Within r²SCAN, tetragonal Ac2PuN4 (#139) is found to have a closest Pu–N contact distance of 2.12 angstrom and a closest Ac–N contact distance of 2.55 angstrom.

triclinic Y3MgCo (#2) was studied in r²SCAN, where its average volume per atom equals 27 Å³ per atom.